DFT results

Crystal	Symmetry	System	Functional	Result
CaZnAl	C2/m	-	r2SCAN	a-axis length 9.602 Å; b lattice parameter 5.559 Å; c-axis length 5.594 Å
TaPt<sub>12</sub>In<sub>3</sub>	P4/mmm	-	r2SCAN	a-axis length 4.005 Å; c-axis length 16.00 Å
chalcopyrite copper gallium diselenide	I-42d	W atom occupying a Ga lattice site (WGa), 1 in 8	r2SCAN	a-axis length 5.607 Å; c-axis length 11.16 Å; ⟨d⟩ from the doped site to its 4 NNs 2.433 Å; volumetric strain based on volume per atom 0.509 %
Zr<sub>3</sub>PtPd<sub>2</sub>Al<sub>3</sub>	P31m	Ni atom occupying a Pd lattice site (NiPd), 1 in 6	r2SCAN	a-axis length 6.845 Å; c-axis length 3.889 Å; ⟨d⟩ from the doped site to its 9 NNs 2.695 Å; volumetric strain based on volume per atom -1.105 %
Ti2NbCo2Al3	Pmm2	-	r2SCAN	a-axis length 4.074 Å; b lattice parameter 4.085 Å; c-axis length 7.020 Å
Ca<sub>2</sub>Au<sub>4</sub>SO<sub>7</sub>	P1	close pair	HSE06	a-axis length 6.714 Å; b lattice parameter 6.748 Å; c-axis length 8.825 Å; minimum distance between the two sulfur atoms 2.847 Å
Y5Ir3	Cc	-	r2SCAN	a-axis length 12.67 Å; b lattice parameter 11.01 Å; c-axis length 6.267 Å
Cd4OS3	Pmn21	-	HSE06	a-axis length 8.061 Å; b lattice parameter 6.983 Å; c-axis length 6.527 Å; mass density 5.079 g/cm^3; average nearest-neighbor distance 2.340 Å; average distance from S to its 4 nearest neighbors 2.550 Å